CaMn2Sb2 (P-3m1), (11-20) surface, 4.2 Å film by DFT (PBEsol) (remark: not the ground state) → net spin moment 1.53 Bohr magnetons per atom
Mo2CoNiSi2 (R3m), (11-20) surface, 5.8 Å film by HSE12s → density of electronic states g(E) within roughly 0.2 eV on either side of the Fermi level 0.444 states/eV per atom
FePtCu2 (I-4m2) by r2SCAN+rVV10 → density of electronic states g(E) within roughly 0.2 eV on either side of the Fermi level 0.576 states/eV per atom, average vF 3.427 10⁵ m/s, electron spin polarization in an energy window around EF -58.65 %, largest on-site spin moment 3.350 Bohr magnetons
(110) cadmium carbodiimide surface (I-42d), 3.4 Å film by r2SCAN+D3(BJ) (remark: doubtful: it includes the strain energy of another functional's geometry) → surface energy 0.40 J/m^2
La4HfZrRu2As4O4 (I-42m) by MACE-MPA-0 (machine-learned potential) → mean atomic volume 19.1 A^3/atom
TaW3N4 (Pmm2), neutral H interstitial, 32-atom cell, from the pure elements by r2SCAN+D3(BJ)-ATM+SOC (remark: doubtful: it includes the strain energy of another functional's geometry) → formation energy E_f 1.58 eV
RhPt2Al4 (R-3m), (0001) surface, 13.7 Å film by HSE12s → workfunction 4.26 eV
Nb4Se7S (P3m1) by HSE06+D3(BJ) → density of electronic states g(E) within roughly 0.4 eV on either side of the Fermi level 0.427 states/eV per atom, formation energy referenced to the P-3m1 phases of NbSe2 and NbS2 1.154 meV/atom
CsTlTeSe2 (C2/m), (010) surface, 10.7 Å film by HSE06 hybrid DFT → computed band gap 1.60 eV
(11-20) Co3PtNi2 surface (P3m1), 3.8 Å film by DFT (PBEsol) → workfunction 4.81 eV
Ba4SnSi3Ge4 (P1) by PET-OMat-S (machine-learned potential) → formation enthalpy -0.44 eV/atom
Cd5Zn2STe6 (P1) by GW (G0W0@r2SCAN) → computed widest band gap in the vicinity of the Fermi level 1.522 eV, computed electronic gap between occupied and empty levels 1.522 eV